1. CuAl (P6/mmm): r2SCAN meta-GGA volume-normalized absorption cross section of a small nanosphere in water (400–700 nm) 17 μm²/μm³, volume-normalized absorption cross section of a small nanosphere in water (700–1350 nm) 3.9 μm²/μm³
2. ScSeS (P21): r2SCAN meta-GGA volume-normalized absorption cross section of a small nanosphere in water (400–700 nm) 6.0 μm²/μm³, volume-normalized absorption cross section of a small nanosphere in water (700–1350 nm) 7.0 μm²/μm³
3. BaGaGe (P-6m2): r2SCAN meta-GGA volume-normalized absorption cross section of a small nanosphere in water (400–700 nm) 13 μm²/μm³, volume-normalized absorption cross section of a small nanosphere in water (700–1350 nm) 9.0 μm²/μm³
4. AgZn3 (Pmmn): r2SCAN meta-GGA volume-normalized absorption cross section of a small nanosphere in water (400–700 nm) 9.0 μm²/μm³, volume-normalized absorption cross section of a small nanosphere in water (700–1350 nm) 4.6 μm²/μm³
5. MgWNi₆ (P4/mmm): r2SCAN meta-GGA volume-normalized absorption cross section of a small nanosphere in water (400–700 nm) 9.1 μm²/μm³, volume-normalized absorption cross section of a small nanosphere in water (700–1350 nm) 2.3 μm²/μm³
6. La₂Au₄InSn₃ (P-4m2): r2SCAN meta-GGA volume-normalized absorption cross section of a small nanosphere in water (400–700 nm) 15 μm²/μm³, volume-normalized absorption cross section of a small nanosphere in water (700–1350 nm) 6.3 μm²/μm³
7. La₂Ag₃Au₂ (C2/m): r2SCAN meta-GGA volume-normalized absorption cross section of a small nanosphere in water (400–700 nm) 24 μm²/μm³, volume-normalized absorption cross section of a small nanosphere in water (700–1350 nm) 6.5 μm²/μm³
8. Pd₄BiAs (C2/c): r2SCAN meta-GGA volume-normalized absorption cross section of a small nanosphere in water (400–700 nm) 17 μm²/μm³, volume-normalized absorption cross section of a small nanosphere in water (700–1350 nm) 5.7 μm²/μm³
9. Mn₆GaGe (P-6m2): r2SCAN meta-GGA volume-normalized absorption cross section of a small nanosphere in water (400–700 nm) 14 μm²/μm³, volume-normalized absorption cross section of a small nanosphere in water (700–1350 nm) 5.5 μm²/μm³
10. Hf₃TaC₄ (Cmmm): r2SCAN meta-GGA volume-normalized absorption cross section of a small nanosphere in water (400–700 nm) 12 μm²/μm³, volume-normalized absorption cross section of a small nanosphere in water (700–1350 nm) 13 μm²/μm³
11. V₂Rh₃Ir₃ (Pm): r2SCAN meta-GGA volume-normalized absorption cross section of a small nanosphere in water (400–700 nm) 5.3 μm²/μm³, volume-normalized absorption cross section of a small nanosphere in water (700–1350 nm) 2.1 μm²/μm³
12. CaCo2C2 (I4/mmm): r2SCAN meta-GGA volume-normalized absorption cross section of a small nanosphere in water (400–700 nm) 18 μm²/μm³, volume-normalized absorption cross section of a small nanosphere in water (700–1350 nm) 7.5 μm²/μm³
13. CaAu₅Zn₂ (Immm): r2SCAN meta-GGA volume-normalized absorption cross section of a small nanosphere in water (400–700 nm) 27 μm²/μm³, volume-normalized absorption cross section of a small nanosphere in water (700–1350 nm) 2.7 μm²/μm³
14. Tb6Ni2Sn (Immm): r2SCAN meta-GGA volume-normalized absorption cross section of a small nanosphere in water (400–700 nm) 18 μm²/μm³, volume-normalized absorption cross section of a small nanosphere in water (700–1350 nm) 5.7 μm²/μm³
15. YZn12 (I4/mmm): r2SCAN meta-GGA volume-normalized absorption cross section of a small nanosphere in water (400–700 nm) 8.0 μm²/μm³, volume-normalized absorption cross section of a small nanosphere in water (700–1350 nm) 3.9 μm²/μm³
16. Mg2Rh6N (Fm-3m): r2SCAN meta-GGA volume-normalized absorption cross section of a small nanosphere in water (400–700 nm) 19 μm²/μm³, volume-normalized absorption cross section of a small nanosphere in water (700–1350 nm) 3.5 μm²/μm³
17. Sc₄Mg₃Pd (P4/mmm): r2SCAN meta-GGA volume-normalized absorption cross section of a small nanosphere in water (400–700 nm) 26 μm²/μm³, volume-normalized absorption cross section of a small nanosphere in water (700–1350 nm) 7.6 μm²/μm³
18. LaHfIr₂Zn (I-4m2): r2SCAN meta-GGA volume-normalized absorption cross section of a small nanosphere in water (400–700 nm) 13 μm²/μm³, volume-normalized absorption cross section of a small nanosphere in water (700–1350 nm) 5.8 μm²/μm³
19. Sc₃MgAl₂ (P4/mmm): r2SCAN meta-GGA volume-normalized absorption cross section of a small nanosphere in water (400–700 nm) 18 μm²/μm³, volume-normalized absorption cross section of a small nanosphere in water (700–1350 nm) 3.8 μm²/μm³
20. Sr₃CuAg (C2/m): r2SCAN meta-GGA volume-normalized absorption cross section of a small nanosphere in water (400–700 nm) 55 μm²/μm³, volume-normalized absorption cross section of a small nanosphere in water (700–1350 nm) 7.0 μm²/μm³
21. Mg₃PdGa₁₂ (P4/mmm): r2SCAN meta-GGA volume-normalized absorption cross section of a small nanosphere in water (400–700 nm) 5.2 μm²/μm³, volume-normalized absorption cross section of a small nanosphere in water (700–1350 nm) 1.1 μm²/μm³
22. HfNbAl₄ (F-43m): r2SCAN meta-GGA volume-normalized absorption cross section of a small nanosphere in water (400–700 nm) 11 μm²/μm³, volume-normalized absorption cross section of a small nanosphere in water (700–1350 nm) 5.2 μm²/μm³
23. CaLaIn₂ (I4/mmm): r2SCAN meta-GGA volume-normalized absorption cross section of a small nanosphere in water (400–700 nm) 21 μm²/μm³, volume-normalized absorption cross section of a small nanosphere in water (700–1350 nm) 5.4 μm²/μm³
24. Sr₂MgAg (P4/mmm): r2SCAN meta-GGA volume-normalized absorption cross section of a small nanosphere in water (400–700 nm) 32 μm²/μm³, volume-normalized absorption cross section of a small nanosphere in water (700–1350 nm) 12 μm²/μm³
25. SrCu₃Pd₄O₁₂ (Im-3): r2SCAN+U volume-normalized absorption cross section of a small nanosphere in water (400–700 nm) 13 μm²/μm³, volume-normalized absorption cross section of a small nanosphere in water (700–1350 nm) 4.0 μm²/μm³
26. In₂BiAs (I-42d): r2SCAN+rVV10 volume-normalized absorption cross section of a small nanosphere in water (400–700 nm) 11 μm²/μm³, volume-normalized absorption cross section of a small nanosphere in water (700–1350 nm) 2.7 μm²/μm³
27. Mg₂Pt₂Zn (Immm): r2SCAN meta-GGA volume-normalized absorption cross section of a small nanosphere in water (400–700 nm) 20 μm²/μm³, volume-normalized absorption cross section of a small nanosphere in water (700–1350 nm) 8.6 μm²/μm³
28. SrMg5Zn2 (Immm): r2SCAN meta-GGA volume-normalized absorption cross section of a small nanosphere in water (400–700 nm) 14 μm²/μm³, volume-normalized absorption cross section of a small nanosphere in water (700–1350 nm) 3.8 μm²/μm³
29. Mg₄NiCu (P4/mcc): r2SCAN meta-GGA volume-normalized absorption cross section of a small nanosphere in water (400–700 nm) 15 μm²/μm³, volume-normalized absorption cross section of a small nanosphere in water (700–1350 nm) 2.9 μm²/μm³
30. TiIr4Zn3 (I4/mmm): r2SCAN meta-GGA volume-normalized absorption cross section of a small nanosphere in water (400–700 nm) 10 μm²/μm³, volume-normalized absorption cross section of a small nanosphere in water (700–1350 nm) 6.2 μm²/μm³
31. Sc6OsZn5 (Cmmm): r2SCAN meta-GGA volume-normalized absorption cross section of a small nanosphere in water (400–700 nm) 14 μm²/μm³, volume-normalized absorption cross section of a small nanosphere in water (700–1350 nm) 8.8 μm²/μm³
32. Pd₃AgGa₂ (P4/mmm): r2SCAN meta-GGA volume-normalized absorption cross section of a small nanosphere in water (400–700 nm) 27 μm²/μm³, volume-normalized absorption cross section of a small nanosphere in water (700–1350 nm) 5.5 μm²/μm³